Computed values

DFT-PBEsol predicts that tetragonal Hg2TeS (P-4m2) (remark: doubtful: it includes the strain energy of another functional's geometry) has an energy of formation of -0.2 eV/atom.